DFT results

Crystal & Symmetry & Method & Lightness in the CIE L*a*b* color space & Redness (a*) & CIE 1976 b* coordinate & CIELAB chroma C* \\
\hline
Zr$_2$VAu & No. 123 & r²SCAN & 77 & 1 & 6 & 6 \\
Y$_3$PdAl$_3$Ge$_2$ & No. 189 & r²SCAN & 76 & 5 & -3 & 6 \\